First-principles data

h-BN (space group P63/mmc), Si on B's site next to a vacancy of B, at the measured lattice, charge -1, spin 1/2, about C1 symmetry, nucleus: B with 3 N at 1.39 to 1.47 Å, 3.89 Å from the atom with the most spin by HSE06 (remark: in a test radical the isotropic part was over 25% off the all-electron value) → isotropic component of the boron-11 hyperfine interaction 12.3 MHz, b(¹¹B) (A∥ = a + 2b) 3.62 MHz